DFT results

SiO2(101) (α-cristobalite, 4.9 Si-H/nm²), reaction aniline → NHPh* + H* (by N-H scission, opening one of the surface's Si-O bonds), surface cell area 1.63 nm², p = 10 Pa
functional: transition-state theory on optB88-vdW//r2SCAN+rVV10
remark: r2SCAN+rVV10 missed its lab check on sticking probabilities; with estimated vibrations
log10 k_fwd (k_fwd in s⁻¹, adsorbed reactant) at 250 °C: -6.4

amorphous HfO2 with 6.7 OH per nm², reaction O-H* + Hf(OtBu)4 → O-Hf(OtBu)3* + tBuOH (Hf(OtBu)4 = tetrakis(tert-butoxo)hafnium) at a full inhibitor layer of acetylacetone (enol) (bound by Hacac + OH* → C5H7O2* + H2O; 3.3 per nm²), 1.19 nm² cell, gas at 10 Pa
functional: transition-state theory on optB88-vdW//r2SCAN+rVV10
remark: not checked against measurements; crowded by its periodic images; from a constrained structure, not a true saddle; one patch of a glass that a learned potential made; with estimated vibrations
log10 k_fwd (k_fwd in s⁻¹, adsorbed reactant) at 250 °C: -33.2

a-Al2O3 with an OH site density of 7.2 sites/nm², reaction O-H* + MoF6 → O-MoF5* + HF at a full inhibitor layer of ethanol (bound by EtOH + OH* → C2H5O* + H2O; 5.4 per nm²), surface cell area 1.11 nm², p = 10 Pa
functional: transition-state theory on rev-vdW-DF2//r2SCAN+rVV10
remark: not checked against measurements; from a constrained structure, not a true saddle; one patch of a glass that a learned potential made; the slab has a lower form; with estimated vibrations
log10 k_fwd (k_fwd in s⁻¹, adsorbed reactant) at 400 °C: 8.8

OH-terminated a-WO3 (4.1 OH/nm²) as a model for tungsten native oxide, reaction MoCl5 → MoCl4* + Cl* at a full inhibitor layer of butylphosphonic acid (bound by BuPO3H2 + OH* → PC4H10O3* + H2O; 1.4 per nm²), surface cell area 1.46 nm², p = 10 Pa
functional: transition-state theory on optB88-vdW//r2SCAN+rVV10
remark: not checked against measurements; from a constrained structure, not a true saddle; one patch of a glass that a learned potential made; with estimated vibrations
log10 k_fwd (k_fwd in s⁻¹, adsorbed reactant) at 400 °C: 10.4

clean Ru(0001), reaction [C6H5N]H* + Ta(NtBu)(NMe2)3 → [C6H5N]Ta(NtBu)(NMe2)2* + HNMe2 (Ta(NtBu)(NMe2)3 = (tert-butylimido)tris(dimethylamido)tantalum) at a full inhibitor layer of aniline (bound by aniline → C6H6N* + ½ H2; 1.9 per nm²), surface cell area 1.57 nm², p = 10 Pa
functional: transition-state theory on rev-vdW-DF2//r2SCAN+rVV10
remark: not checked against measurements; with estimated vibrations
log10 k_fwd (k_fwd in s⁻¹, adsorbed reactant) at 250 °C: 3.1

amorphous Si3N4 surface with 4.3 NH2 nm⁻² and 4.3 NH nm⁻², reaction [C2H3O2]* + HfCp(NMe2)3 → NMe2* + [C2H3O2]Hf(C5H5)(NMe2)2 (HfCp(NMe2)3 = (cyclopentadienyl)tris(dimethylamido)hafnium) at a full inhibitor layer of acetic acid (bound by AcOH + NH2* → C2H3O2* + NH3; 4.3 per nm²), surface cell area 1.16 nm², p = 10 Pa
functional: transition-state theory on rev-vdW-DF2//r2SCAN+rVV10
remark: not checked against measurements; a higher saddle may lie on the way; its edge-sharing tetrahedra may be unusually reactive; one patch of a glass that a learned potential made; the slab has a lower form; with estimated vibrations
log10 k_fwd (k_fwd in s⁻¹, adsorbed reactant) at 250 °C: -22.5

amorphous Ta2O5 with 4.7 OH per nm², reaction [C5H7O2]* + Ru(EtCp)2 → EtCp* + [C5H7O2]Ru(EtCp)* (Ru(EtCp)2 = bis(ethylcyclopentadienyl)ruthenium) at a full inhibitor layer of acetylacetone (enol) (bound by Hacac + OH* → C5H7O2* + H2O; 3.1 per nm²), 1.27 nm² cell, gas at 10 Pa
functional: transition-state theory on HSE06-D3(BJ)//r2SCAN+rVV10
remark: not checked against measurements; a higher saddle may lie on the way; crowded by its periodic images; from a constrained structure, not a true saddle; one patch of a glass that a learned potential made; the constraint may raise the top; the slab has a lower form; with estimated vibrations
log10 k_fwd (k_fwd in s⁻¹, adsorbed reactant) at 250 °C: -32.3

bare W(110), reaction [C2H3O2]* + AlMe2(OiPr) → Me* + [C2H3O2]AlMe(OiPr)* (AlMe2(OiPr) = isopropoxodimethylaluminium) at a full inhibitor layer of acetic acid (bound by AcOH → C2H3O2* + ½ H2; 7.4 per nm²), less one molecule per cell,, 1.48 nm² cell, gas at 10 Pa
functional: transition-state theory on optB88-vdW//r2SCAN+rVV10
remark: not checked against measurements; with estimated vibrations
log10 k_fwd (k_fwd in s⁻¹, adsorbed reactant) at 250 °C: -10.9

amorphous Si2N2O with 1.7 NH2, 3.4 OH and 3.4 NH per nm², reaction N-H* + GeH4 → N-GeH3* + H2, 1.18 nm² cell, gas at 10 Pa
functional: transition-state theory on ωB97M-V//r2SCAN+rVV10
remark: r2SCAN+rVV10 missed its lab check on sticking probabilities; its edge-sharing tetrahedra may be unusually reactive; one patch of a glass that a learned potential made; the slab has a lower form; with estimated vibrations
log10 k_fwd (k_fwd in s⁻¹, adsorbed reactant) at 250 °C: -7.5

m-ZrO2(-111) hydroxylated with 4.5 bridging OH nm⁻², reaction HfCp2Me2 → Hf(C5H5)2Me* + Me* (HfCp2Me2 = bis(cyclopentadienyl)dimethylhafnium), surface cell area 1.33 nm², p = 10 Pa
functional: transition-state theory on rev-vdW-DF2//r2SCAN+rVV10
remark: this method missed its lab check on sticking probabilities; a lower path may exist; includes a rearrangement of the surface; with estimated vibrations
log10 k_fwd (k_fwd in s⁻¹, adsorbed reactant) at 250 °C: 6.4

pristine TiN(100), reaction Ru(dmbd)(CO)3 → Ru(dmbd)(CO)2* + CO* (Ru(dmbd)(CO)3 = tricarbonyl(2,3-dimethylbutadiene)ruthenium), surface cell area 1.16 nm², p = 10 Pa
functional: transition-state theory on optB88-vdW//r2SCAN+rVV10
remark: r2SCAN+rVV10 missed its lab check on sticking probabilities; with estimated vibrations
log10 k_fwd (k_fwd in s⁻¹, adsorbed reactant) at 250 °C: 7.3

clean Cu(111), reaction Ru(EtCp)2 → Ru(EtCp)* + EtCp* (Ru(EtCp)2 = bis(ethylcyclopentadienyl)ruthenium) at a full inhibitor layer of 1,3-dimethylimidazol-2-ylidene (bound by IMe → C5H7N2* + ½ H2; 3.4 per nm²), surface cell area 1.48 nm², p = 10 Pa
functional: transition-state theory on optB88-vdW//r2SCAN+rVV10
remark: not checked against measurements; a surface atom is drawn up, over an unknown barrier; from a constrained structure, not a true saddle; with estimated vibrations
log10 k_fwd (k_fwd in s⁻¹, adsorbed reactant) at 250 °C: -20.3

Si(100)(2×1) saturated with one OH/H pair per dimer (all OH on one side of the row), reaction O-[C3H9Si]* + Ru(EtCp)2 → O-Ru(EtCp)* + [C3H9Si]EtCp (Ru(EtCp)2 = bis(ethylcyclopentadienyl)ruthenium) at a full inhibitor layer of (dimethylamino)trimethylsilane (bound by SiMe3(NMe2) + H* → SiC3H9* + C2H7N; 3.4 per nm²), less one molecule per cell,, surface cell area 1.18 nm², p = 10 Pa
functional: transition-state theory on rev-vdW-DF2//r2SCAN+rVV10
remark: not checked against measurements; from a constrained structure, not a true saddle; with estimated vibrations
log10 k_fwd (k_fwd in s⁻¹, adsorbed reactant) at 250 °C: -35.7

a-TiO2 with an OH site density of 4.1 sites/nm², reaction HfCpCl3 → Hf(C5H5)Cl2* + Cl* (HfCpCl3 = trichloro(cyclopentadienyl)hafnium), surface cell area 1.46 nm², p = 10 Pa
functional: transition-state theory on HSE06-D3(BJ)//r2SCAN+rVV10
remark: r2SCAN+rVV10 missed its lab check on sticking probabilities; one patch of a glass that a learned potential made; the saddle may be that of another motion
log10 k_fwd (k_fwd in s⁻¹, adsorbed reactant) at 250 °C: 9.1